According to r²SCAN, Ca<sub>2</sub>La<sub>2</sub>O<sub>5</sub> (space group C2/m) has a volume of 17.2 Å³ per atom.